DFT-r2SCAN predicts that ScGeSbTe4 (No. 62) has a volume of 33.3 Å³/atom.
DFT-r2SCAN predicts that Nb3HfC3N (No. 99) has a density of 9.24 g/cm³, a cohesive energy of 7.55 eV/atom and a states at Fermi level of 0.354 per eV per atom.